Computed values

cubic AlRu [Pm-3m], H_i defect, most stable position, H coordination: 2 Ru + 2 Al, H source: H2(g) | r2SCAN meta-GGA (remark: not checked against measurements) | dissolution energy neglecting zero-point vibrations 0.35 eV | ZPE-corrected solution energy 0.46 eV
orthorhombic TiSi2 [Fddd], Ta_Ti defect | RPBE on r2SCAN geometries (remark: not checked against measurements) | defect formation energy of dissolved Ta, chemical potentials fixed by bulk Ta and bulk Ti 0.12 eV